tetragonal C1 Li2 N2 (I4/mmm), at T = 600 K | r2SCAN meta-GGA | four phonon percent of heat carrying phonons scattering: 24 | tunnelling percent of conductivity: 5
hexagonal InN(0001)A/trigonal MgI$_{2}$(0001) heterojunction | r²SCAN+rVV10 with HSE06 band edges | valence offset (film less substrate): 1.88 eV | conduction offset (film less substrate): -1.56 eV
tetragonal Au1 Pd3 Zr8 (P4/mmm), 197Au Mössbauer resonance | r2SCAN meta-GGA | quadrupole splitting (Au): -2.27 mm/s | field gradient Vzz (Au): -21.4 ×10²¹ V/m² | field gradient's asymmetry (Au): 0.00
CsHgTe (Immm) | r²SCAN+rVV10 | quadrupole coupling size (Hg): 541 MHz | highest NQR line (Hg): 273 MHz